Ir3Pt2Al5 in P4/mmm, +1% biaxial strain in the (001) plane
functional: SCAN
density of states within about 0.2 eV of the Fermi energy: 0.241 states/eV per atom

HfV5 in P2/m, #10, on the lattice of TiV5
functional: BEEF-vdW
density of states within about 0.2 eV of the Fermi energy: 1.704 states/eV per atom

Hf4NbN4 in I4/m, #87, at 10 GPa
functional: LDA
density of states within about 0.2 eV of the Fermi energy: 0.327 states/eV per atom

URuGa5 in P4/mmm, #123
functional: GAM
remark: not the ground state
density of states within about 0.2 eV of the Fermi energy: 0.943 states/eV per atom
spin polarisation in the vicinity of the Fermi level: 49.70 %
highest spin moment of any atom: 2.366 Bohr magnetons